First-principles data

When CoCuC8N12 [Cmmm] is calculated with r2SCAN+rVV10 (remark: not the ground state; doubtful: the cell and its end members may not have kept one structure), the energy relative to the composition-weighted average of CuC4N6 and CoC4N6 in their P42/mnm forms is 8.048 meV per atom.